Calculated properties

formula & space group & system & theory & remark & loss of lattice thermal conductivity (LTC) at 300 K [%] & extra thermal resistivity at T = 300 K [m K/kW] \\
\hline
3C-SiC & F-43m & W on Si's site, neutral, 2 unpaired electrons, 1e20 defects/cm³ & HSE06 (partly with r2SCAN force constants) + T-matrix and Boltzmann transport & the same calculation in r2SCAN missed its lab check; leaves out scattering by the defect's spin or reorientation; from a small supercell, whose images affect the defect strongly & 66 & 3.6 \\